Simulation summary

[DD-PBE0 on HSE06 geometries] β-Si3N4 in P63/m, Sb on Si's site, charge 0, spin 1/2, about Cs symmetry, nucleus: N with 2 Si at 1.70 to 1.71 Å and 1 Sb at 1.99 Å, 1.99 Å from the atom with the most spin (remark: this charge is never the stable one): ¹⁴N isotropic hyperfine coupling constant = 30.1 MHz, ¹⁴N anisotropic hyperfine constant b (A∥ = a + 2b) = 3.79 MHz, ¹⁴N quadrupole coupling constant e²qQ/h = -2.67 MHz, Voronoi spin population of the atom = 0.070 electrons